Calculated properties

Compound, System, Functional, Remark, Result
non-crystalline Y2O3, "reaction Y-O + NH3 → Y-NH2 + H-O of one molecule with one Y-O bond, at one representative 2.44 Å Y–O bond, attacked Y coordinated by 6 O, leaving O by 4 Y at 100°, 106° and 142° to that bond", transition-state theory on r2SCAN+rVV10, not checked against measurements; a learned potential made the glass; other bonds change too; the search is unsure in glasses with a metal; the attacked bond doesn't fully break; counted from a lower form of the glass; no tunnelling or back reaction, "log₁₀ of the pseudo-first-order rate constant per bond in s⁻¹, in equilibrium with gas at 1 bar and 400 °C -6.2; log₁₀ of the pseudo-first-order rate constant per bond in s⁻¹, in equilibrium with gas at 1 bar and 900 °C -1.5"
non-crystalline HfSiO4, "reaction Si-O + CH3OH → Si-OCH3 + H-O of one molecule with one Si-O bond, one scissile bond (1.62 Å, chosen for a low TS), attacked Si center bound to 4 O, leaving-group O to 1 Si and 2 Hf at 93° and 171° to the scissile bond", transition-state theory on r2SCAN+rVV10, not checked against measurements; a learned potential made the glass; other bonds change too; may be several orders of magnitude too high; the search is unsure in glasses with a metal; the highest of 2 saddles; the attacked bond doesn't fully break; a higher saddle may lie on the way; no tunnelling or back reaction, "log₁₀ of the pseudo-first-order rate constant per bond in s⁻¹, in equilibrium with gas at 1 bar and 25 °C -7.9"
non-crystalline Na2Si2O5, "reaction Si-O + HF → Si-F + H-O of one molecule with one Si-O bond, one reaction site chosen for a low transition state: 1.57 Å bond, attacked Si 4-fold coordinated by O, leaving O linked to 1 Si and 3 Na, making angles of 94°, 99° and 127° with the bond", transition-state theory on r2SCAN+rVV10, "not checked against measurements; a learned potential made the glass; other bonds change too; the search is unsure in glasses with a metal; rough, as the saddle's unstable mode wasn't resolved; the attacked bond doesn't fully break; a higher saddle may lie on the way; no tunnelling or back reaction", "log₁₀ of the pseudo-first-order rate constant per bond in s⁻¹, in equilibrium with gas at 1 bar and 400 °C 10.8; log₁₀ of the pseudo-first-order rate constant per bond in s⁻¹, in equilibrium with gas at 1 bar and 900 °C 8.6"
amorphous ZnSnO3, "reaction Zn-O + H2O → Zn-OH + H-O of one molecule with one Zn-O bond, at one 1.99 Å bond picked as typical, with the attacked Zn bonded to 4 O, and the leaving O to 4 Zn at angles of 90°, 109° and 113° to the bond", transition-state theory on r2SCAN+rVV10, "not checked against measurements; a learned potential made the glass; other bonds change too; the search is unsure in glasses with a metal; rough, as the saddle's unstable mode wasn't resolved; the energy may include a settling of the glass; no tunnelling or back reaction", "log₁₀ of the pseudo-first-order rate constant per bond in s⁻¹, in equilibrium with gas at 1 bar and 400 °C -8.3; log₁₀ of the pseudo-first-order rate constant per bond in s⁻¹, in equilibrium with gas at 1 bar and 900 °C -2.9"
amorphous Zn2SiO4, "reaction Si-O + NH3 → Si-NH2 + H-O of one molecule with one Si-O bond, at one 1.64 Å bond picked as typical, with the attacked Si bonded to 4 O, and the leaving O to 1 Si and 2 Zn at angles of 121° and 125° to the bond", transition-state theory on r2SCAN+rVV10, "not checked against measurements; a learned potential made the glass; other bonds change too; may be several orders of magnitude too high; the search is unsure in glasses with a metal; the highest of 2 saddles; rough, as the saddle's unstable mode wasn't resolved; a higher saddle may lie on the way; no tunnelling or back reaction", "log₁₀ of the pseudo-first-order rate constant per bond in s⁻¹, in equilibrium with gas at 1 bar and 25 °C -33.1"
non-crystalline GeSe2, "reaction Se-Se + HBr → Se-Br + H-Se of one molecule with one Se-Se bond, d(Se–Se) = 2.35 Å for a single typical bond, attacked Se: 1 Se, 1 Ge, leaving Se: 1 Se, 1 Ge, 91° to the bond", transition-state theory on r2SCAN+rVV10, not checked against measurements; a learned potential made the glass; may be several orders of magnitude too high; includes a lasting rearrangement of the glass; no tunnelling or back reaction, "log₁₀ of the pseudo-first-order rate constant per bond in s⁻¹, in equilibrium with gas at 1 bar and 25 °C -12.5"
amorphous InGaZnO4, "reaction Zn-O + NH3 → Zn-NH2 + H-O of one molecule with one Zn-O bond, at one 1.95 Å bond picked for a low transition state and for a low product, with the attacked Zn bonded to 4 O, and the leaving O to 2 Zn, 1 Ga and 1 In at angles of 90°, 104° and 157° to the bond", transition-state theory on r2SCAN+rVV10, "not checked against measurements; a learned potential made the glass; other bonds change too; the search is unsure in glasses with a metal; rough, as the saddle's unstable mode wasn't resolved; the attacked bond doesn't fully break; a higher saddle may lie on the way; no tunnelling or back reaction", "log₁₀ of the pseudo-first-order rate constant per bond in s⁻¹, in equilibrium with gas at 1 bar and 400 °C 4.2; log₁₀ of the pseudo-first-order rate constant per bond in s⁻¹, in equilibrium with gas at 1 bar and 900 °C 4.6"